Computed values

formula & space group & system & functional & result \\
\hline
CoNiP & #129 & - & MACE-MPA-0 (machine-learned potential) & shear modulus (VRH average) 74.00 GPa; VRH Young's modulus 199.1 GPa; stiffness matrix element C11 273.8 GPa; stiffness matrix element C12 187.5 GPa; stiffness matrix element C13 159.6 GPa; stiffness matrix element C33 385.9 GPa \\
LaH2I & #166 & - & vdW-DF2 & shear modulus (VRH average) 15.98 GPa; VRH Young's modulus 40.34 GPa; stiffness matrix element C11 84.71 GPa; stiffness matrix element C12 24.32 GPa; stiffness matrix element C13 7.71 GPa \\
Zr4C2PSe & #187 & at the lattice parameters of Ti4C2PSe & MACE-MPA-0 (machine-learned potential) & shear modulus (VRH average) 145.9 GPa; VRH Young's modulus 391.2 GPa; stiffness matrix element C11 544.3 GPa; stiffness matrix element C12 320.7 GPa; stiffness matrix element C13 351.6 GPa; stiffness matrix element C33 534.9 GPa \\
HgMoIr2 & P4/mmm & - & PET-MAD-S 1.6 (machine-learned potential) & shear modulus (VRH average) 92.00 GPa; VRH Young's modulus 242.2 GPa; stiffness matrix element C11 371.7 GPa; stiffness matrix element C12 131.5 GPa; stiffness matrix element C13 150.8 GPa; stiffness matrix element C33 369.5 GPa \\